Calculated properties

Task: estimate the rev-vdW-DF2 on r2SCAN+rVV10 geometries result for one V atom on free-standing graphene bearing a double vacancy with 4 rim substitutions alternating between N and O (remark: not checked against measurements; leaving the opening costs more).
Answer: ΔE‡ for passage through the sheet, relative to the landing site 0.11 eV

Task: estimate the rev-vdW-DF2 on r2SCAN+rVV10 geometries result for 1T-SnS₂ monolayer, free-standing, with one top-side S point vacancy and one Au atom (remark: not checked against measurements).
Answer: top-to-bottom penetration barrier (Eb) from the as-landed adsorbed state 1.61 eV and bottom-to-top penetration barrier (Eb) from the as-landed adsorbed state 1.38 eV

Task: estimate the HSE06+rVV10 on r2SCAN+rVV10 geometries result for 1T-HfS₂ monolayer, free-standing, with one top-side S point vacancy and one Mo atom (remark: not checked against measurements; assumes that the spin changes freely).
Answer: top-to-bottom penetration barrier (Eb) from the as-landed adsorbed state 2.71 eV and bottom-to-top penetration barrier (Eb) from the as-landed adsorbed state 3.18 eV

Task: estimate the RPBE on r2SCAN+rVV10 geometries result for one Al atom on free-standing pristine graphene, at 4% biaxial tension (remark: not checked against measurements).
Answer: ΔE‡ for passage through the sheet, relative to the landing site 7.53 eV